Task: estimate the r2SCAN meta-GGA result for BeZnSi2As4 (I-4, no. 82).
Answer: centroid of the occupied As 4p PDOS (E_VBM = 0) -3.15 eV

Task: estimate the r2SCAN+rVV10 result for Rb3Cd2Cl7 (I4/mmm).
Answer: hole effective mass mh* in the (001) plane 1.3 mₑ and c-axis hole effective mass 30 mₑ